First-principles data

Compound  Space group  System  Functional  Remark  Electron effective mass [electron masses]  measured
Al4GaInAs6  C222, orthorhombic  +2.4% biaxial strain in (001), no Poisson relaxation  DFT-LDA  -  0.05  -
SnSi2O6  C2  -  r2SCAN+rVV10  -  0.55  -
ordered In0.75Sc0.25N  Pc, monoclinic  at the lattice parameters of In3AlN4  GGA-PBE  -  0.19  -
Ta2CaLi2O7  I4/mmm, tetragonal  -  r²SCAN  -  0.45  -
ordered Cd0.4Zn0.6S0.6Se0.4  R3m, rhombohedral  -  WC  -  0.11  -
PbZnSeTe  P3m1  -  GGA-PBE  -  0.32  -
AlLaSc2O6  R3, rhombohedral  -  GGA-PBEsol  -  1.21  -
Sc3C2Br  P-3m1  on the lattice of Sc3C2Cl  GGA-PBEsol  -  0.26  -
KCr3O8  C2/m  -2% uniaxial strain along [001]  GGA-PBEsol  doubtful: the gap is so narrow that the bands may be inverted  1.04  -
ordered AlAs0.75Sb0.25  R3m, rhombohedral  pressure: 8 GPa  GGA-PBEsol  -  0.30  -
Cd3ZnS4  Pm  on the lattice of Cd3ZnSe4  DFT-LDA  -  0.08  -
HfAl2SrO6  R32, rhombohedral  -  DFT-LDA  -  0.62  -
wurtzite SiC  -  +1.5% isotropic strain within the (0001) plane  DFT-LDA  -  0.35  unstrained SiC (α, wurtzite, P63mc): electron mass 0.6 m_e
Ti2SrSnO6  P4mm, tetragonal  -  GGA-PBEsol  doubtful  0.70  -
ZnHgBr4  -  sheet, +1.2% biaxial strain in its plane  GGA-PBE  -  0.40  -
β-Y2Si2O7  C2/m, monoclinic  -  r²SCAN  -  0.55  -
GeSb2Se4  R3m, rhombohedral  -  rev-vdW-DF2  doubtful: the gap is so narrow that the bands may be inverted  0.15  -
Mg2Be2TeSe3  R3m  -  GGA-PBEsol  -  0.20  -
cubic TaKO3  -  -  GGA-PBE  -  0.41  electron mass 0.8 m_e (perovskite, density-of-states, Seebeck coefficient)
SiCO4  C2221  -3.6% uniaxial strain along [001], other dimensions held  PBE+D3  -  0.58  -
Na3ScF6  Fm-3m  on the lattice of Na3AlF6  SCAN  doubtful: a control may not isolate what it is meant to, or may not be quite as described  0.58  -
ordered Ga0.5Al0.5N  P3m1, trigonal  +3% isotropic strain within the (0001) plane  r²SCAN  -  0.23  -
AgNaS  I4/mmm, tetragonal  -  r²SCAN  -  0.47  -
ordered CuGa0.5Al0.5S2  I-4, tetragonal  +0.75% isotropic strain within the (001) plane  GGA-PBE  -  0.17  -
rutile TiO2  P42/mnm  -3% biaxial strain in the (001) plane, other dimensions held  r²SCAN  -  0.84  unstrained TiO2 (anatase, I41/amd): electron mass 1 m_e (approximate)
ScBiO2S  I4mm  -  GGA-PBEsol  -  0.51  -
ordered MgGe0.5Si0.5O3  R3, rhombohedral  -2.4% isotropic strain within the (0001) plane  GGA-PBEsol  -  0.42  -
ZrCl4  P2/c, monoclinic  -  GLLB-SC  doubtful  2.87  -
K2Se  P6_3/mmc, hexagonal  pressure: 0.5 GPa  WC  -  0.25  -
Tl3AsSe2S  Cm, monoclinic  +1.6% axial strain in the [001] direction  DFT-LDA  doubtful: the gap is so narrow that the bands may be inverted  0.31  -
ordered Zn2Ge0.5Si0.5O4  P3m1, trigonal  -  r²SCAN  -  0.31  -
ordered In0.25Sc0.25Al0.5N  P3m1, trigonal  -1% isotropic strain within the (10-10) plane  r²SCAN  -  0.30  -